Simulation summary

When ScSbF<sub>6</sub> in C2/m, no. 12 is calculated with r²SCAN, the calculated smallest direct gap is 4.672 eV.

When Ag<sub>2</sub>MgSiS<sub>3</sub>Se in Cm, no. 8 is calculated with DSH, the calculated smallest direct gap is 2.844 eV.

When Al<sub>4</sub>NPAs<sub>2</sub> in Pm, no. 6 is calculated with HSEsol, the calculated smallest direct gap is 0.392 eV.

We ran evGW0@PBEsol on AgScO<sub>2</sub> in P6<sub>3</sub>/mmc, no. 194 and found that its calculated smallest direct gap is 4.247 eV.